Mo on W's site in free-standing monolayer WS2 (2H) under 4% biaxial tension / HSE06 (remark: a lower bound, as the guest's own compounds aren't counted; not checked against measurements) / energy of formation when neutral, tungsten-rich, taking molybdenum from its bcc crystal: -0.20 eV / energy of formation when neutral, sulfur-rich, taking molybdenum from its bcc crystal: -2.79 eV